| Compound | System | Functional | r_Mo–Cl (breaking bond) [Å] | Mo-Cl Mayer bond order (breaking bond) | r_H–O (breaking bond) [Å] | H-O Mayer bond order (breaking bond) | r(Mo–O) for the bond being formed [Å] | Mayer bond order of the forming Mo-O bond |
|---|---|---|---|---|---|---|---|---|
| the transition state of the gas-phase protolysis MoOCl3 + HCOOH → MoO(HCOO)Cl2 + HCl | doublet path | ωB97X-D3(BJ) | 2.60 | 0.47 | 1.59 | 0.12 | 2.07 | 0.75 |